| Crystal | System | Theory | Remark | Quadrupole coupling C_Q of ⁷¹Ga [MHz] |
|---|---|---|---|---|
| a-InGaZnO4 at a low density of 5.53 g/cm³ | Ga atom (bonded to 5 O; to 4 O without the defect; 2.44 Å from the defect) at interstitial H (charge +1; as a hydroxyl; nearest metals Ga at 2.4 Å, In at 2.7 Å, Ga at 2.8 Å, Zn at 2.9 Å and In at 3.5 Å) | HSE06 on r2SCAN geometries | such values missed their lab check; a learned potential made the glass | 33.6 |